Simulation summary

HSE06+BSE run on ordered Sc0.25Ga0.5Al0.25N [P3m1, #156], (0001)-plane biaxial strain: -4.5% finished: n_BSE(589 nm) = 2.423
HSE06+D3(BJ) run on PdNO2F6 [Cmmm, #65], at a pressure of 1.5 GPa finished: net magnetization = 0.10 μB per atom
DFT-HSE06 run on ordered NaAl0.5Ga0.5S2 [I-42m, #121] finished: theoretical bandgap energy = 4.04 eV
SevenNet-0 (machine-learned potential) run on TaRh4Al5 [P4/mmm] finished: C44 = 56.73 GPa, VRH Poisson's ratio = 0.401, longitudinal sound velocity v_l (polycrystalline) = 5.521 km/s, transverse sound velocity v_t of the polycrystalline aggregate = 2.244 km/s, θ_D from elastic constants = 312.1 K
PBEsol+SOC run on ordered InSb0.25P0.75 [Pm-3m, #221] finished: theoretical bandgap energy = 0.00 eV
optB88-vdW run on AsSe (arsenic monoselenide) [C2/m, #12], constrained to the AuSe lattice finished: average DOS within approximately ±0.4 eV of the Fermi level = 0.569 states/eV per atom, maximum zone-centre phonon frequency ω_max of the modelled cell = 139.7 cm⁻¹
rVV10 run on intermetallic SrScPd2Al [I-4m2, #119] finished: mean atomic volume = 22.4 Å^3/atom
DFT-HSE06 run on CaCo2Si2 (calcium cobalt silicide) [I4/mmm, #139], (001) in-plane biaxial strain of +2.4%, no out-of-plane cell relaxation (remark: without LO-TO splitting) finished: ω_max(Γ) = 377 cm⁻¹
DFT-PBEsol run on ScAlN2 [Amm2] finished: theoretical bandgap energy = 0.49 eV
revM06 run on γ-indium(II) selenide [R3m, #160] finished: theoretical smallest valence-to-conduction band gap at the same k-point = 2.470 eV [lab value: smallest direct gap 1.35 eV (rhombohedral)]
r2SCAN-L run on Zr3S4Te2 [P-3m1, #164], (0001)-plane biaxial strain: -1% finished: theoretical bandgap energy = 0.00 eV
DFT-r2SCAN run on intermetallic Ti4NbCo5 [P4/mmm, #123], at a pressure of 1.5 GPa finished: mean atomic volume = 13.5 Å^3/atom
PET-MAD-S 1.6 (machine-learned potential) run on SrCuSn [P63/mmc] finished: lowest Γ-point phonon frequency excluding acoustic modes (imaginary reported as negative) = 56.41 cm⁻¹
DFT-PBEsol run on In2YSi2 [I4/mmm] finished: ΔH_f = -0.10 eV/atom
rVV10 run on VPb2I6 (vanadium lead iodide) [C2/m, #12] (remark: without LO-TO splitting) finished: ω_max(Γ) = 178 cm⁻¹
DFT-r2SCAN run on CsCoO2 (cesium cobalt oxide) [P4/nmm, #129] (remark: not the ground state; doubtful) finished: hole effective mass (harmonic mean over directions) = 1.668 m_e
r2SCAN+SOC run on intermetallic Ta2Ru3 [I4/mmm, #139] (remark: doubtful: it includes the strain energy of another functional's geometry) finished: ΔH_f = -0.31 eV/atom
DFT-r2SCAN run on YInW2O8 (yttrium indium tungsten oxide) [P-3m1, #164] (remark: doubtful) finished: hole effective mass (harmonic mean over directions) = 2.128 m_e
DFT-PBEsol run on ZrN (zirconium(III) nitride) [P-62m, #189], (0001)-plane biaxial strain: +1.2% (remark: without LO-TO splitting) finished: ω_max(Γ) = 652 cm⁻¹
DFT-PBEsol run on Pt2NbSe4Te2 [C2/m, #12] (remark: doubtful: it includes the strain energy of another functional's geometry) finished: ΔH_f = -0.26 eV/atom
DFT-PBEsol run on HfMo4 [R-3m] finished: C33 = 330.0 GPa, C44 = 116.2 GPa, VRH Poisson's ratio = 0.319, longitudinal sound velocity v_l (polycrystalline) = 5.610 km/s, transverse sound velocity v_t of the polycrystalline aggregate = 2.890 km/s, θ_D from elastic constants = 381.2 K
DFT (LDA) run on YN (yttrium(III) nitride) [P6_3/mmc, #194], applied [1-100]–[11-20] shear of +4.5% finished: strain energy E_s = 1.886 meV/atom, σ_shear = 0.822 GPa
rSCAN run on PbCd2S2Te [P3m1, #156] finished: hole effective mass (harmonic mean over directions) = 0.343 m_e
optB88-vdW run on intermetallic TiWCoCu [Pmmm, #47], uniaxial strain ∥ [001]: +2%, transverse dimensions constant finished: average DOS within approximately ±0.2 eV of the Fermi level = 0.954 states/eV per atom, avg. Fermi velocity v_F = 3.617 10⁵ m/s